Crystal  System  Theory  Remark  Result
reaction RuCp2* → Ru(Cp)* + (Cp)* on Al/Ru-terminated RuAl(110)  -  harmonic transition-state theory on RPBE//rev-vdW-DF2  the path may rise further; only an estimate, as no saddle converged  log10 k_b (s⁻¹ per site, unit coverages) at 300 °C -17.5; log10 of the reaction probability per gas-surface collision at 300 °C -25.7
dissociation of SiH3CH3* into SiH2CH3* and H* on the Si-terminated Mo3Si(110) surface precovered with 17.7 Si atoms/nm²  supercell area of 1.35 nm²  harmonic transition-state theory on r²SCAN+rVV10//rev-vdW-DF2  the same calculation in rev-vdW-DF2 missed its lab check on clean surfaces' barriers; the surface itself rearranges; the layer rearranges into a lower form than its reference; the search may have missed a lower arrangement of the layer  log10 k_b (s⁻¹ per site, unit coverages) at 300 °C -0.5